Calculated properties

We ran HISS on the (101) facet of Ta2Ge in I4/mcm, tetragonal (4.0 Å thin film) (remark: doubtful: it includes the strain energy of another functional's geometry) and found that its surface energy γ is 2.3 J/m2.
When the (10-10) facet of In3Sb2 in P-3m1, trigonal (17.0 Å thin film) is calculated with LDA, the work function φ is 4.4 eV.
We ran PET-OMat-S (machine-learned potential) on Ag7Au2 in C2/m and found that its Debye temperature derived from elastic moduli is 173.7 K.
We ran PBEsol on a (001)-cut slab of DySe (≈12 Å thick, Dy → Y substitution at the outermost Dy sites) and found that its magnetization M is 1.1 μ_B/atom.
We ran r2SCAN+rVV10 on a neutral Ti-on-Nb antisite in Ti2NbCo3 in Imma (24-atom cell) and found that its D(E) averaged from about 0.4 eV below to about 0.4 eV above E_F is 0.761 states/eV per atom.
We ran HSE06 on neutral V_Au in Ca2Ir3AuGe4 in P-4m2, tetragonal (40-atom supercell) and found that its D(E) averaged from about 0.4 eV below to about 0.4 eV above E_F is 0.410 states/eV per atom.
When neutral Cu_i in Cs2AgIrCl6 in Fm-3m, cubic (30-atom cell, μ_i = μ_i(pure element)) is calculated with HSE06 (remark: doubtful: it includes the strain energy of another functional's geometry), the energy of formation is 2.2 eV.
When the (11-20) facet of LiSrP in P6_3/mmc, hexagonal (6.5 Å thin film) is calculated with PBEsol, the E_vac − E_CBM is 3.0 eV.